Computed values

compound; space group; case; theory; remark; result
amorphous InGaZnO4 generated with a cooling rate of 3 K/ps; -; "O atom (neighbours Ga at 1.88 Å (which has 3 O), Ga at 1.88 Å (4 O), Zn at 2.09 Å (4 O); 2.52 Å from the defect) at an O vacancy (charge +1; the missing O was bonded to 2 Ga and 2 Zn; nearest metals Ga at 1.8 Å, Zn at 2.0 Å, Zn at 2.3 Å, Ga at 2.4 Å and Ga at 3.6 Å)"; HSE06 on r2SCAN geometries; "not checked against measurements; a learned potential made the glass; this form is never the stable one in HSE06"; "A_iso(¹⁷O) -45.6 MHz; ¹⁷O hyperfine coupling Axx (smallest-magnitude principal value) -35.5 MHz; ¹⁷O hyperfine coupling Ayy (intermediate-magnitude principal value) -36.0 MHz; ¹⁷O hyperfine coupling Azz (largest-magnitude principal value) -65.4 MHz"
alpha-quartz SiO2; P3221; O–Sn complex (O_i–Sn_Si), charge +1, spin 1/2, about C1 symmetry, nucleus: Sn with 5 O at 1.88 to 2.24 Å, part of the defect, 2.2 Å from the atom with the most spin; PBEsol on HSE06 geometries; -; spin-up minus spin-down electron count in the atom's Voronoi cell -0.003 electrons